Computed values

LC-ωPBE-D3(BJ)/SMD//B3LYP-D4 predicts that the aqueous cleavage of the In-O bond of In(OH)2(H2O)-OIn(OH)2(H2O) (a cluster model of In2O3) by oxalic acid (3 further explicit waters, etchant at 1 mol/L, a path on which the metal first binds the new group) (remark: this method missed its lab check; rough, as its top isn't a saddle; the metal has fewer neighbors than in many solids, so may react far more easily than its film; the metal may hold too few waters; ωB97M-V's barriers on metals are below measured ones; forms with a further bridge, which can be much lower, were left out) has a Gibbs free energy of activation ΔG‡ at 25 °C for the greatest climb from the reactants or any previously reached minimum of 55.2 kJ/mol and a common logarithm of the transition-state theory (TST) rate per bond per second in 1 molar etchant at 25 °C of 3.1.
rev-vdW-DF2 predicts that a stack of two oppositely oriented SnS2 monolayers halfway between the AbC AcB and AbC BaC arrangements (sites lettered from the bottom, anions in capitals, in an applied vertical field D/ε0, positive upward, atoms held fixed) (remark: not checked against measurements) has a stacking energy with respect to AbC AcB at 2 V/nm of 19.46 meV per unit cell.
LAK on r2SCAN geometries gives an O atom (bonded to 3 Ga; 2.80 Å from the defect) at an O vacancy (charge 0; the missing O was bonded to 2 Ga and 2 Zn; nearest metals Ga at 1.2 Å, Zn at 1.8 Å, Zn at 1.9 Å, Ga at 2.6 Å and Ga at 2.9 Å) in a-InGaZnO4 at a low density of 5.53 g/cm³ (remark: such values missed their lab check; a learned potential made the glass) a NQCC C_Q for ¹⁷O of 5.87 MHz.
LAK on r2SCAN geometries gives an O atom (bonded to 2 In and 1 Ga at 1.86 to 2.29 Å) in amorphous 2:3:1 indium-gallium-zinc oxide (defect-free, quenched sample 1) (remark: such values missed their lab check; a learned potential made the glass) a NQCC C_Q for ¹⁷O of 4.61 MHz.
CCSD(T)-corrected RPA+rSE//r2SCAN+rVV10 gives HF adsorbed on β-Si3N4(0001) with 6.0 F and 6.0 NH per nm² (coverage 0.67 per nm², intact) (remark: not checked against measurements) an adsorption energy E_ads (negative = exothermic) of -0.30 eV.
scalar-relativistic MP2 gives an isolated pair of neutral Rh and Re atoms (lowest electronic state found, spin-unrestricted) (remark: less sure, as one determinant describes the pair poorly; unlike r2SCAN's) a net number of unpaired electrons at 2.2 Å of 2.
r2SCAN gives an O atom (bonded to 2 In and 1 Ga; 3.47 Å from the defect) at an O vacancy holding two H (charge +2; as one H on metal and a hydroxyl; the missing O was bonded to 2 In and 2 Zn; nearest metals Zn at 1.9 Å, In at 2.2 Å, In at 2.2 Å, Zn at 2.6 Å and Zn at 3.5 Å) in amorphous 2:1:1 indium-gallium-zinc oxide (remark: not checked against measurements; a learned potential made the glass; without the cell's charged background, about 0.2 eV higher per unit of positive charge; with the core hole its sign may differ) an O 1s XPS binding energy shift (initial-state approximation) referenced to the mean of all O sites in the defect-free film of -0.06 eV and an initial-state O 1s core-level binding energy shift relative to the same atom in the defect-free structure of -0.03 eV.
r2SCAN+rVV10 predicts that tetragonal (P42/nmc) HfO2 with Si on 6.25% of the cation sites (clamped to the polar phase's (111) plane at -2% biaxial strain, in its own lowest orientation, one quasi-random Hf30Si2O64 cell) (remark: not checked against measurements; the tetragonal cell is distorted, and is tetragonal only on average) has a smallest of the three pseudocubic lattice parameters of 5.031 Å, an intermediate axis length of the pseudocubic unit cell of 5.080 Å and a maximum pseudocubic lattice parameter of 5.209 Å.
rev-vdW-DF2//r2SCAN+rVV10 predicts that the reaction Ge-H* + Si2H6 → Ge-SiH3* + SiH4 on Si0.5Ge0.5(100)-(2×1), with one H on each dimer atom (1.22 nm² cell) (remark: not checked against measurements; one random arrangement of the alloy) has a reaction energy from the separated reactants to the adsorbed products of -0.60 eV, a ΔE, separated reactants → separated products of -0.44 eV and an energy cost of desorbing the volatile by-product of 0.17 eV.
transition-state theory on rev-vdW-DF2//r2SCAN+rVV10 gives H2O adsorbed on a full inhibitor layer of 3-hexyne (bound by hexyne → C6H9* + ½ H2; 3.3 per nm²) on bare Mo(110) (1.54 nm² cell, gas at 10 Pa) (remark: r2SCAN+rVV10 missed its lab check on layers' densities and losses) a log10 of the fractional coverage of physisorbed or chemisorbed intact molecules in equilibrium with the gas at 250 °C, not counting reactions of -8.8.
a collision-limit estimate on ωB97M-V//PBE0-D3(BJ) with Lindemann falloff predicts that the gas-phase reaction MoHCp(CO)3 → MoCp(CO)3 + H (remark: not checked against measurements) has a log₁₀ kub (s⁻¹), upper bound at T = 300 °C and p(N2) = 100 Pa of -9.4.
r2SCAN predicts that interstitial H in monoclinic HfO2 (P21/c) (charge +1, atom: O with 1 H at 0.98 Å and 3 Hf at 2.18 to 2.28 Å, 1.0 Å from the defect) has a ground-state q_Bader(O) of -1.34 e and a defect-induced change in the Bader charge on oxygen of -0.05 e.
optB88-vdW//PBE0-D3(BJ) gives the gas-phase reaction Sc(N(CH3)2)3 → Sc(N(CH3)2)2 + N(CH3)2 (remark: not checked against measurements) a reaction enthalpy at 298 K of 343.0 kJ/mol.
HSE06-D3//r2SCAN+rVV10 gives GeH4 on fluorinated α-Al2O3(0001), bridging F density 15.3 × 10¹⁴ cm⁻² (coverage 0.73 per nm², intact) (remark: not checked against measurements) an adsorption energy E_ads (negative = exothermic) of -0.24 eV.
r2SCAN gives In-doped zinc-blende AlN (8.33% of cations replaced) (stress-free, one quasi-random Al44In4N48 cell) (remark: not checked against measurements) an energy difference from the wurtzite phase, E − E_wurtzite of 40.3 meV per formula unit.
scalar-relativistic r2SCAN gives an isolated pair of neutral P and Cr atoms (lowest electronic state found) an energy of the next electron configuration found above the lowest at 0.2 Å separation of 0.70 eV, an energy of the next electron configuration found above the lowest at 0.5 Å separation of 0.17 eV, an energy of the next electron configuration found above the lowest at 0.6 Å separation of 0.85 eV, an energy of the next electron configuration found above the lowest at 0.7 Å separation of 0.06 eV, an energy of the next electron configuration found above the lowest at 0.8 Å separation of 0.08 eV and an energy of the next electron configuration found above the lowest at 0.9 Å separation of 0.01 eV.